{"compound": "ScNiAl", "space_group": "P63/mmc", "method": "r2SCAN", "density of states within about 0.2 eV of the Fermi level [states/eV per atom]": 0.499, "Drude plasma energy (mean over directions) [eV]": 4.668, "Drude plasma energy (in the basal plane) [eV]": 4.104, "Drude plasma energy (along c) [eV]": 5.629, "resistivity times mean free path, ρλ (mean over directions) [10⁻¹⁶ Ω m²]": 11.88, "resistivity times mean free path, ρλ (in the basal plane) [10⁻¹⁶ Ω m²]": 15.45}
{"compound": "Ca2AuB", "space_group": "R3m", "method": "rSCAN", "density of states within about 0.2 eV of the Fermi level [states/eV per atom]": 0.626, "mean Fermi velocity [10⁵ m/s]": 4.091}
{"compound": "Sc5Co4Cu", "space_group": "P4/mmm", "method": "PET-OMat-S (machine-learned potential)", "lowest optical phonon at the zone centre (negative if imaginary) [cm⁻¹]": 60.30}
{"compound": "AlB4Sb5", "space_group": "R3m", "method": "HISS", "volume [Å³ per atom]": 19.6}
{"compound": "ordered GaAs0.2Sb0.8", "space_group": "R3m", "method": "r2SCAN", "density of states within about 0.2 eV of the Fermi level [states/eV per atom]": 0.028}
{"compound": "MoPt4", "space_group": "I4/m", "method": "PBEsol", "lowest optical phonon at the zone centre (negative if imaginary) [cm⁻¹]": 118.8}
{"compound": "sodium zinc antimonide", "space_group": "F-43m", "method": "WC", "calculated band gap [eV]": 0.00}
{"compound": "Mg2SiGeAs4", "space_group": "I-4", "method": "r2SCAN", "mean electron effective mass [electron masses]": 0.53}
{"compound": "AlB4N5", "space_group": "I-4m2", "method": "r2SCAN", "lowest optical phonon at the zone centre (negative if imaginary) [cm⁻¹]": 256.9, "mean electronic relative permittivity": 4.535, "long-wavelength refractive index (mean over directions)": 2.130, "birefringence (extraordinary less ordinary index)": 0.004}
{"compound": "RbCdIrI3BrCl2", "space_group": "P1", "method": "r2SCAN", "remark": "doubtful", "hole mass (harmonic mean over directions) [m_e]": 1.971}
{"compound": "Ba3Sr3S2Se4", "space_group": "C2", "method": "r2SCAN+D3(BJ)+SOC", "calculated band gap [eV]": 2.36}
{"compound": "SbInS3", "space_group": "R3c", "method": "r2SCAN", "lattice constant a [Å]": 6.934, "lattice constant c [Å]": 18.34, "density [g/cm³]": 4.341, "mean distance to the nearest neighbour [Å]": 2.542, "mean distance from In to its 6 nearest neighbours [Å]": 2.662}